DFT results

Calculations on Cu₂CoAuP₂ (#31) with DFT (PBE) yield a near-Fermi-level density of states (DOS, window half-width ≈ 0.4 eV) of 0.523 states/eV per atom. With DFT (PBEsol), we obtain for FePtPdNi (#47) (-3.6% (001) biaxial strain) a near-Fermi-level density of states (DOS, window half-width ≈ 0.2 eV) of 0.808 states/eV per atom, an average electron speed at the Fermi level of 3.124 10⁵ m/s, a spin polarization around the Fermi energy of -58.75 % and a largest atomic spin magnetic moment of 3.183 μB.